1. tetragonal TaTiZnGa [I-4m2, #119]: DFT (PBEsol) volume per atom 15.3 Å3/atom
2. Ti3Ir2CoAl3 [P-62m]: SevenNet-l3i5 (machine-learned potential) second-order elastic constant C44 52.24 GPa, Voigt-Reuss-Hill Poisson ratio ν_VRH 0.382, longitudinal wave velocity of the polycrystalline aggregate 5.652 km/s, polycrystalline transverse sound velocity 2.471 km/s, Debye temperature (elastic) 340.3 K
3. PtRh4Au4 [I4/mmm]: DFT-LDA (remark: doubtful: it includes the strain energy of another functional's geometry) ΔEf 0.20 eV per atom
4. La2NbAsO8 [I-4m2], +2% biaxial strain in the (100) plane, other dimensions held: BEEF-vdW elastic strain energy 9.741 meV per atom, mean in-plane normal stress in the tension-positive convention 4.864 GPa
5. Zn4SSe2Te [C2/m]: HSE06 hybrid DFT density of states within about 0.2 eV of the Fermi energy 0.089 states/eV per atom
6. rhombohedral NaNbO2 [R3m, #160]: HSE06 hybrid DFT calculated VBM–CBM gap 2.26 eV
7. tetragonal GaBP2 [P-4m2, #115], at 2 GPa: DFT-LDA (remark: doubtful: the gap is so narrow that the bands may be crossed or inverted) calculated VBM–CBM gap 0.07 eV
8. Ti3Ir2ZnGa2Al [Amm2]: HISS calculated VBM–CBM gap 0.00 eV